Simulation summary

reaction RuCp2* → Ru(cyclo[CCHCHCHCH])(Cp)* + H* on Ru(0001) precovered with 7.5 H per nm², supercell area of 1.59 nm²
functional: r2SCAN+rVV10//rev-vdW-DF2
remark: the same calculation in rev-vdW-DF2 missed its lab check on clean surfaces' barriers
forward activation barrier from the adsorbed reactant: 0.23 eV
coverage-induced shift of the transition-state energy from its clean-surface value, both relative to the gas phase: 0.04 eV

surface reaction Cp(ads) → CHCHCHCHCH(ads) on Ni(111)
functional: optB88-vdW//rev-vdW-DF2
remark: the same calculation in rev-vdW-DF2 missed its lab check
forward activation barrier from the adsorbed reactant: 0.97 eV

the reaction HCl* → Cl* + H* on Co/Si-terminated CoSi(100)
functional: optB88-vdW//rev-vdW-DF2
remark: the same calculation in rev-vdW-DF2 missed its lab check
forward activation barrier from the adsorbed reactant: 0.13 eV
E_TS relative to the gas-phase reactant: -0.34 eV

surface reaction Mo(PF)F_ads → Mo(PF)_ads + F_ads on single-crystal Mo(110)
functional: r2SCAN+rVV10//rev-vdW-DF2
remark: the same calculation in rev-vdW-DF2 missed its lab check
forward activation barrier from the adsorbed reactant: 0.60 eV

the reaction MoO2(NH2)Br2* → MoO2(HBr)(NH)Br* on Mo/N-terminated β-Mo2N(001)
functional: rev-vdW-DF2
remark: this method missed its lab check; the top lies below the separated reactants or products
forward activation barrier from the adsorbed reactant: 1.54 eV

the reaction SiCl3CH2CHCH2* → CH2CHCH2* + SiCl3* on Co/Si-terminated CoSi2(110)
functional: RPBE//rev-vdW-DF2
remark: only an estimate, as no saddle converged
forward activation barrier from the adsorbed reactant: 1.35 eV
E_TS relative to the gas-phase reactant: 1.33 eV

Al(CH3CH(CH2)CH3)F2* → AlF2* + CH3CH(CH2)CH3* over the Al/Rh-terminated RhAl (110) surface
functional: RPBE//rev-vdW-DF2
forward activation barrier from the adsorbed reactant: 0.67 eV
E_TS relative to the gas-phase reactant: -0.33 eV

SiBrCl* dissociation into SiBr* and Cl* on the Si-terminated C49-TiSi2(021) surface (a < c < b)
functional: rev-vdW-DF2
remark: this method missed its lab check
forward activation barrier from the adsorbed reactant: 0.40 eV

the reaction BHCl* → BCl* + H* on Ir(111)
functional: RPBE//rev-vdW-DF2
remark: the saddle is mainly another motion than the bond's breaking
forward activation barrier from the adsorbed reactant: 0.13 eV

the reaction Rh(acac)3* → Rh(acac)2* + acac* on Rh(111) precovered with 3.8 NH per nm², 1.57 nm² cell, acac: acetylacetonate
functional: optB88-vdW//rev-vdW-DF2
remark: the same calculation in rev-vdW-DF2 missed its lab check on clean surfaces' barriers; only an estimate, as no saddle converged
forward activation barrier from the adsorbed reactant: 1.24 eV

bond scission of adsorbed SiCl2CH3 that gives CH3* and SiCl2* on Si-terminated MoSi2(112) with the tetragonal crystal structure
functional: optB88-vdW//rev-vdW-DF2
remark: the same calculation in rev-vdW-DF2 missed its lab check; only an estimate, as no saddle converged
forward activation barrier from the adsorbed reactant: 1.14 eV

scission of surface-bound CHCC into surface-bound CH and C2 on the Al/Co termination of CoAl(110)
functional: r2SCAN+rVV10//rev-vdW-DF2
remark: the same calculation in rev-vdW-DF2 missed its lab check; the energy of spin polarization is rev-vdW-DF2's; the barrier may be too low, as DFT didn't follow the whole path; the slab's lower magnetic state isn't used
forward activation barrier from the adsorbed reactant: 0.78 eV

SiH2Cl2* → SiH2Cl* + Cl* on Ru/Si-terminated RuSi(110) with the CsCl structure
functional: optB88-vdW//rev-vdW-DF2
remark: the same calculation in rev-vdW-DF2 missed its lab check; it probably has a faster way to split
forward activation barrier from the adsorbed reactant: 0.88 eV
E_TS relative to the gas-phase reactant: -0.64 eV

reaction AlH2(iPr-amd)* → AlH(iPr-amd)* + H* on Co(0001), iPr-amd: N,N'-diisopropylacetamidinate
functional: r2SCAN+rVV10//rev-vdW-DF2
remark: the same calculation in rev-vdW-DF2 missed its lab check; its magnetic state may differ from rev-vdW-DF2's; the top lies below the separated reactants or products
forward activation barrier from the adsorbed reactant: 0.02 eV
E_TS relative to the gas-phase reactant: -2.35 eV

SiCl2* → SiCl* + Cl* on the Si-terminated NiSi2(111) surface
functional: RPBE//rev-vdW-DF2
forward activation barrier from the adsorbed reactant: 0.22 eV
E_TS relative to the gas-phase reactant: -0.97 eV

H atom transfer from adsorbed Si3H8 to the Si-terminated (112) surface of tetragonal WSi2, leaving SiH3SiHSiH3*
functional: r2SCAN+rVV10//rev-vdW-DF2
remark: the same calculation in rev-vdW-DF2 missed its lab check
forward activation barrier from the adsorbed reactant: 0.32 eV
E_TS relative to the gas-phase reactant: -0.20 eV